DFT results

zinc-blende Ge0.5Si0.5 by r2SCAN+rVV10 → elastic shear modulus 64 GPa, Young modulus 154 GPa